Calculated properties

Within RPBE, NiAs-type SnIr (No. 194) (remark: not checked against measurements) is found to have a SF, summed over both spins of 26.8 Å⁻², a ⟨vF⟩ of 8.56 ×10⁵ m/s and a N(EF) of 0.415 states/(eV atom).
MnP-type iridium monosilicide was studied in r2SCAN meta-GGA (remark: not checked against measurements; the lattice has imaginary phonons at 295 K in one or more functionals), where its SF, summed over both spins equals 18.1 Å⁻², its ⟨vF⟩ equals 5.06 ×10⁵ m/s and its N(EF) equals 0.327 states/(eV atom).
Within RPBE, SnNi3 (No. 59) (a < b setting) (remark: not checked against measurements) is found to have a SF, summed over both spins of 28.9 Å⁻², a ⟨vF⟩ of 3.87 ×10⁵ m/s and a N(EF) of 0.650 states/(eV atom).
GaNi2Sc (No. 225) was studied in GGA-PBEsol (remark: not checked against measurements), where its SF, summed over both spins equals 35.4 Å⁻², its ⟨vF⟩ equals 5.04 ×10⁵ m/s and its N(EF) equals 0.588 states/(eV atom).